Calculated properties

[HSE06] MgO, cobalt interstitial migration, path: the lowest for long-range travel, charge +1 (remark: a rival form or path lies close; the supercell may bias an open shell's anisotropy; not checked against measurements): lowest principal value of the migration dipole tensor, P_saddle − ⟨P_ground⟩ with the ground state averaged over its orientations (positive when it dilates the lattice) = -13.1 eV, intermediate principal value of the saddle-point elastic dipole tensor relative to the orientation-averaged ground state (positive = expansive) = 3.7 eV, ΔP_max, largest principal elastic dipole of the transition state after subtracting the orientation-averaged ground-state dipole (positive for dilatation of the crystal) = 11.3 eV